DFT results

According to rev-vdW-DF2, the band of the Si-C stretch of CH3 bonded to Si (mixed with the motion of the slab's own bonds; 8 modes per cell) on α-cristobalite SiO2(101) with 4.9 Si-CH3 per nm² (in-plane cell area of 1.6 nm²) has a mean bond length ⟨r⟩ of the stretching bonds of 1.854 Å.
According to rev-vdW-DF2, the band of the Si-Cl stretch of Cl bonded to Si (mixed with the motion of the slab's own bonds; one mode per cell) at the reacting site after the step BCl3(g) → BCl2* + Cl* (at the two atoms of one dimer (bare Si and bare Si)) on Si(001)-(2×1):H surface (termination intact outside the sites involved) (in-plane cell area of 2.4 nm²) (remark: the product may have lower forms) has a mean bond length ⟨r⟩ of the stretching bonds of 2.102 Å.
At the GGA-PBEsol level, the band of the N-H stretch of NH bonded to two Si (the higher in wavenumber of 2 such; one mode per cell) at the reacting site after the step N-H* + Hf(OMe)4 → N-Hf(OMe)3* + MeOH on β-Si3N4(0001) with 6.0 NH2/nm² and 6.0 NH/nm² (in-plane cell area of 1.5 nm²) (remark: the product may have lower forms) shows a mean bond length ⟨r⟩ of the stretching bonds of 1.026 Å.
According to HSE06-D3(BJ), the band of the O-H stretch of OH bonded to two Al (the higher in wavenumber of 2 such; 3 modes per cell) at the reacting site before the step O-H* + SiMe3Cl → O-SiMe3* + HCl on hydroxylated α-Al2O3(0001), with 15.3 bridging OH per nm² (1.4 nm² cell) has a mean bond length ⟨r⟩ of the stretching bonds of 0.953 Å.
At the GGA-PBEsol level, the band of the O-H stretch of hydrogen-bonded OH bonded to two Hf (the lower in wavenumber of 2 such; one mode per cell) at the reacting site after the step O-H* + MoO2Cl2 → O-MoO2Cl* + HCl on hydroxylated m-HfO2(-111) with 2.3 terminal and 2.3 bridging OH groups per nm² (in-plane cell area of 1.3 nm²) (remark: the product may have lower forms) shows a mean bond length ⟨r⟩ of the stretching bonds of 1.022 Å.
According to rev-vdW-DF2, the band of the Ge-O stretch of OH bonded to Ge (one mode per cell) at the reacting site after the step O-H* + Hf(NEtMe)4 → O-Hf(NEtMe)3* + HNEtMe on Ge(100)-(2×1) with 0.5 ML OH and 0.5 ML H (one of each on every dimer, OH all on one side of the row) (in-plane cell area of 1.3 nm²) (remark: the product may have lower forms) has a mean bond length ⟨r⟩ of the stretching bonds of 1.811 Å.
According to GGA-PBEsol, the band of the antisymmetric C-H stretch of CH3 bonded to N (the lower in wavenumber of 2 such; one mode per cell) at the reacting site after the step N-H* + Hf(NEtMe)4 → N-Hf(NEtMe)3* + HNEtMe on AlN(10-10) fully covered with Al–NH2 and N–H groups (one adsorbate per top-layer Al or N) (in-plane cell area of 0.9 nm²) (remark: the product may have lower forms) has a mean bond length ⟨r⟩ of the stretching bonds of 1.114 Å.